First-principles data

## α-cristobalite SiO2(101) with 4.9 single Si-OH groups per nm², etch step (*O)SiF3 + HF(g) → *OH + SiF4(g) (HF breaking the last Si-O back bond, with a neighbouring group of the surface as the proton's relay; once the site has reacted with 2 HF), 1.63 nm² cell
r2SCAN+rVV10 results
remark: this method missed its lab check on barriers
activation barrier (from the adsorbed state): 1.60 eV
transition-state energy (relative to the separated reactants): 0.88 eV
reverse barrier (from the adsorbed products): 1.40 eV